When monoclinic C2H8AgClN2O4 (P2_1/c, no. 14) is calculated with r2SCAN+rVV10, the EFG Vzz (Ag) is -24.1 ×10²¹ V/m², the (Vxx − Vyy)/Vzz at the Ag site is 0.26, the EFG Vzz (Cl) is 0.51 ×10²¹ V/m², the (Vxx − Vyy)/Vzz at the Cl site is 0.74, the absolute value of the nuclear quadrupole coupling constant of chlorine is 0.999 MHz and the highest nuclear quadrupole resonance frequency of chlorine is 0.543 MHz. When monoclinic TlTa(PO4)2 (C2/m, no. 12) is calculated with r2SCAN, the EFG Vzz (P) is -5.53 ×10²¹ V/m² and the (Vxx − Vyy)/Vzz at the P site is 0.14. When CuScSnTeSe2 (Cmcm) is calculated with r2SCAN, the EFG Vzz (Cu) is 2.35 ×10²¹ V/m², the (Vxx − Vyy)/Vzz at the Cu site is 0.59, the absolute value of the nuclear quadrupole coupling constant of copper is 12.5 MHz, the highest nuclear quadrupole resonance frequency of copper is 6.62 MHz, the EFG Vzz (Sc) is 1.22 ×10²¹ V/m² and the (Vxx − Vyy)/Vzz at the Sc site is 0.12. We ran r2SCAN+rVV10 on tetragonal La4RuBi2 (I4/mmm, no. 139) and found that its EFG Vzz (Ru) is -15.9 ×10²¹ V/m², its (Vxx − Vyy)/Vzz at the Ru site is 0.00, its absolute value of the nuclear quadrupole coupling constant of ruthenium is 176 MHz, its highest nuclear quadrupole resonance frequency of ruthenium is 52.9 MHz, its EFG Vzz (Bi) is -15.6 ×10²¹ V/m² and its (Vxx − Vyy)/Vzz at the Bi site is 0.00.